{"compound": "low-density amorphous InGaZnO₄ (4.75 g/cm³)", "system": "O atom (bonded to 3 In at 2.02 to 2.11 Å), sample 3, generated by quenching, no defect introduced", "method": "LAK on r2SCAN geometries", "remark": "such values missed their lab check; a learned potential made the glass", "nuclear quadrupole coupling constant C_Q of ¹⁷O [MHz]": 3.27}